First-principles data

1. a 5-atom Au cluster on monolayer MoS2, lowest form found, unreacted with the surface: PBEsol (remark: the same calculation in r2SCAN+rVV10 missed its lab check) binding energy per atom against isolated adatoms (positive if bound) 1.38 eV, energy to detach one atom as an isolated adatom 1.54 eV, energy per atom relative to the bulk metal 1.36 eV, binding energy per atom against free atoms (positive if bound) 2.37 eV, energy to split into adsorbed clusters of 3 and 2 atoms 1.52 eV